First-principles data

At the r²SCAN level, Al16Co3Sc4 (P4/mmm) shows a shear modulus of 79 GPa and a Young's modulus of 191 GPa.
According to r²SCAN+rVV10, CuNaSe2 (Pnnm) has a shear modulus of 15 GPa and a Young's modulus of 40 GPa.
At the r²SCAN+rVV10 level, Li2MgH4 (Pbam) shows a shear modulus of 32 GPa and a Young's modulus of 75 GPa.
According to r²SCAN, IrMgY (Pnma) has a shear modulus of 40 GPa and a Young's modulus of 107 GPa.
According to r²SCAN, MgSiAsP (Cc) has a shear modulus of 35 GPa and a Young's modulus of 90 GPa.
At the r²SCAN level, Ba2W3O10 (C2/m) shows a shear modulus of 69 GPa and a Young's modulus of 176 GPa.
At the r²SCAN+U level, VCaO2 (R-3m) shows a shear modulus of 98 GPa and a Young's modulus of 240 GPa.
At the PBEsol level, Bi4La5Se (Immm) shows a shear modulus of 30 GPa and a Young's modulus of 77 GPa.
At the r²SCAN level, InNbHfC (P6_3mc) shows a shear modulus of 102 GPa and a Young's modulus of 252 GPa.
At the r²SCAN+U level, Ba4Mo3O10 (I4/mmm) shows a shear modulus of 58 GPa and a Young's modulus of 152 GPa.
According to PBEsol, InAg6Mg2 (P4_2/mnm) has a shear modulus of 27 GPa and a Young's modulus of 74 GPa.
At the r²SCAN level, TaTi3Ge2C2 (P3m1) shows a shear modulus of 107 GPa and a Young's modulus of 268 GPa.
At the r²SCAN+rVV10 level, Mo2SBr2 (Cmcm) shows a shear modulus of 15 GPa and a Young's modulus of 39 GPa.
According to r²SCAN, BiPtBa (P-6m2) has a shear modulus of 19 GPa and a Young's modulus of 51 GPa.
At the r²SCAN level, Ti2Ag (I4/mmm) shows a shear modulus of 49 GPa and a Young's modulus of 130 GPa.
According to r²SCAN, NaCuZrS3 (Pnma) has a shear modulus of 21 GPa and a Young's modulus of 55 GPa.